PET-OMat-S (machine-learned potential) gives Sr$_3$CaAu$_6$Ag$_2$ in F222, No. 22 (remark: doubtful: the cell and its end members may not have kept one structure) a mixing energy relative to Sr$_2$Au$_3$Ag and Ca$_2$Au$_3$Ag in the Fmmm structure of 5.642 meV atom⁻¹.